Computed values

crystal; symmetry; system; functional; remark; result
Al3As3Ga3PSb2; Cm, monoclinic; -; PET-OMat-S (machine-learned potential); -; volume 25 Å³/atom
Ag2HgS3SiTe; Cm, monoclinic; -; PBEsol; -; volume 23 Å³/atom
fluorite-type PtSn2; -; Co(Pt) defect, 1/8 substitution; HSE06; doubtful; density of states within about 0.4 eV of the Fermi level 0.250 states/eV per atom
(101)-oriented Fe2RuZr3 surface; P4/mmm, tetragonal; 12.0 Å slab; HSE06; -; "density of states within about 0.2 eV of the Fermi level 0.503 states/eV per atom; spin polarisation near the Fermi level -9.79 %; largest spin moment on one atom 2.532 μB"
K2NiF4-type O4RuSr2; -; -; r²SCAN; -; density of states within about 0.4 eV of the Fermi level 0.462 states/eV per atom
(100)-oriented B2Ni5Zr surface; Immm, orthorhombic; 5.1 Å slab; PET-OMat-S (machine-learned potential); -; surface energy 2.3 J/m2
(10-10)-oriented Ga3In2NiY3 surface; P-62m, hexagonal; 12.3 Å slab; HISS; -; density of states within about 0.2 eV of the Fermi level 0.410 states/eV per atom
MgSc2Pt2; P4/mbm; -; r²SCAN; -; "lattice constant a 7.467 Å; lattice constant c 3.426 Å"